DFT results

Ir-on-Ir(111) thermal ALD (precursor: Ir(acac)(CO)2, first co-reactant: O2, second co-reactant: CH3OH) (doses: 10 Pa for 2 s then 100 Pa for 10 s then 100 Pa for 10 s, with 5 s purges, acac: acetylacetonate) was studied in a mean-field microkinetic model on RPBE//rev-vdW-DF2 (worse than guessing on published processes) (remark: this model missed its lab check; the model has no sink for the precursor's carbon, so any that stays limits growth; etching; that may be false, as this functional puts deposition too far uphill; etching may be this functional's error), where its net Ir growth per cycle (300 °C) equals -12000 atoms/nm² and its net Ir growth per cycle (400 °C) equals -49000 atoms/nm².